Calculated properties

Q: What does MACE-MPA-0 (machine-learned potential) give for the neutral nickel vacancy (V(Ni)) in L21-TiNi2Al (32-atom supercell, elemental reference states)?
A: The defect formation energy is 1.24 eV.

Q: What does DFT (PBEsol) give for a neutral lithium self-interstitial (Li(i)) in LiSnCl3 (R3c) (30-atom supercell, elemental reference states) (remark: doubtful: it includes the strain energy of another functional's geometry)?
A: The defect formation energy is -0.64 eV.

Task: estimate the DFT (PBE) result for neutral tungsten on the molybdenum site (W(Mo)) in WMoSi4 (C2/m) (simulation box of 36 atoms).
Answer: density of states within about 0.4 eV of the Fermi level 0.119 states/eV per atom

Task: estimate the DFT (r2SCAN) result for the neutral aluminum vacancy (V(Al)) in AlBNSb (P3m1) (simulation box of 36 atoms).
Answer: density of states within about 0.4 eV of the Fermi level 0.092 states/eV per atom